DFT results

Calculations on a N atom occupying an O lattice site (next to 1 H and 1 Se) in potassium hydrogen selenite [P-1, #2] (1 out of 12) with HSEsol yield a calculated largest gap near E$_F$ of 2.938 eV, a calculated energy gap between occupied and unoccupied states of 2.424 eV, a total magnetization of the cell of 1 Bohr magnetons and a max. atomic spin moment m$_s$ of 0.601 Bohr magnetons.

Calculations on CuFeAg$_2$As$_2$O$_8$ [P-4, #81] with PET-OMat-S (machine-learned potential) (remark: doubtful: it relaxed to a cell whose proportions differ from the given one's by over 8%) yield a Hill-averaged shear modulus G$_H$ of 14.81 GPa, a Young's modulus E in the Hill approximation of 40.42 GPa, a maximum zone-centre phonon frequency ω$_{max}$ of the modelled cell of 755.6 cm^-1, a Poisson's ratio ν$_H$ in the Hill approximation of 0.364, a speed of sound (longitudinal, polycrystalline) of 3.808 km/s and a shear sound speed (polycrystalline) of 1.759 km/s.

With hybrid DFT (HSE06), we obtain for CoFe$_{11}$ [P-6m2, #187] a bulk modulus B$_0$ of 327 GPa.

Calculations on Ti$_3$Pb$_2$O$_8$(110) [C2/m, #12] (thickness t = 5.3 Å) with DFT (PBEsol) yield an E$_{vac}$ − E$_{CBM}$ of 2.90 eV.

Calculations on Ga$_4$MgSr(11-20) [P-6m2, #187] (thickness t = 11.0 Å) with vdW-DF3-opt2 (remark: doubtful: it includes the strain energy of another functional's geometry) yield a surface energy σ of 0.79 J/m².

With DFT (PBEsol), we obtain for a neutral vacant Ni site (next to 2 Cr and 10 Ni) in Ni$_7$Cr [Fm-3m, #225] (32-atom supercell) a mean outward displacement of first-shell atoms from the defect site of -0.031 Å and a maximum change in position of a host atom of 0.064 Å.

Calculations on Co4Se5S3 [R3] with SevenNet-0 (machine-learned potential) yield a bulk modulus B$_0$ of 109 GPa.

Calculations on the (10-10) surface of NiCu [P63/mmc] (6.4 Å film) with DFT (PBEsol) yield a surface energy σ of 2.08 J/m².

Calculations on a Fe atom occupying a vanadium lattice site in V$_2$TiSi$_6$ [C222, #21] (1 out of 8) with r²SCAN+rVV10 yield a density of states within about 0.4 eV of the Fermi energy of 0.376 states/eV per atom.

With GAM, we obtain for Ti$_2$Si(10-10) [P-62m, #189] (thickness t = 17.7 Å) a calculated VBM–CBM gap of 0.00 eV.

Calculations on Sn$_3$NiIr$_7$Ge [Cm, #8] with DFT (PBEsol) yield a density of states within about 0.4 eV of the Fermi energy of 0.615 states/eV per atom and a mixing enthalpy with respect to C2/m Ir$_7$NiGe$_4$ and C2/m Ir$_7$NiSn$_4$ of 18.02 meV atom⁻¹.

Calculations on the (110) surface of MnAl [Pm-3m] (18.5 Å film) with LDA (VWN) yield a density of states within about 0.2 eV of the Fermi energy of 1.087 states/eV per atom, a spin polarization around the Fermi energy of -56.29 % and a max. atomic spin moment m$_s$ of 3.316 Bohr magnetons.

Calculations on Ni substituting for Fe in FeCo2AlC [P2/m] (1 in 6) with HISS (remark: doubtful: the cell isn't fully relaxed) yield a density of states within about 0.4 eV of the Fermi energy of 0.134 states/eV per atom, a spin polarization around the Fermi energy of 46.26 %, a total magnetization of the cell of 30.07 Bohr magnetons and a max. atomic spin moment m$_s$ of 2.522 Bohr magnetons.

Calculations on a Pt atom occupying a Pd lattice site in Bi$_2$PdSrO$_6$ [R3, #146] (1 out of 4) with hybrid DFT (HSE06) yield a calculated largest gap near E$_F$ of 2.095 eV and a calculated energy gap between occupied and unoccupied states of 2.095 eV.

With hybrid DFT (HSE06), we obtain for ordered Ge$_{0.25}$Si$_{0.75}$(100) [Pmmn, #59] (7.8 Å slab, dangling bonds saturated with H) a calculated VBM–CBM gap of 1.83 eV.

With r²SCAN+SOC, we obtain for Sn$_6$Rh$_4$Ba [I-42m, #121] a density of states within about 0.4 eV of the Fermi energy of 0.298 states/eV per atom.